MACE-MPA-0 (machine-learned potential) gives AlPO2Se2 (P1) a V/N of 21.7 Å^3/atom.

SevenNet-0 (machine-learned potential) gives In₃AlNP₃ (Amm2, orthorhombic) a V/N of 21.9 Å^3/atom.

r²SCAN gives ScAl₂SiNO (R-3m, rhombohedral) a V/N of 13.5 Å^3/atom.

SOGGA11 predicts that InAl₄P₄N (Imm2, orthorhombic) has a V/N of 19.1 Å^3/atom.